- WMo₂Se₄S₂ (P3m1, #156), electron carriers: HSE06+SOC peak τ-scaled power factor σS²/τ at 300 K under the constraint abs(S) ≥ 100 μV K⁻¹ 5.6 ×10¹⁰ W/(m K² s), peak τ-scaled power factor σS²/τ at 600 K under the constraint abs(S) ≥ 100 μV K⁻¹ 11 ×10¹⁰ W/(m K² s), peak τ-scaled power factor σS²/τ at 900 K under the constraint abs(S) ≥ 100 μV K⁻¹ 21 ×10¹⁰ W/(m K² s)
- Ca₂CrNi₃P₄ (P4̄m2, #115): r²SCAN+SOC orbital moment of Cr for c-axis magnetisation -0.018 Bohr magnetons, orbital magnetic moment of chromium with spins along the a axis 0.001 Bohr magnetons